| formula | space group | case | functional | theoretical bandgap [eV] |
|---|---|---|---|---|
| Ta2MoSi2(1 0 0) | P4/mbm | 9.8 Å thick film | HSE06 hybrid DFT | 0.00 |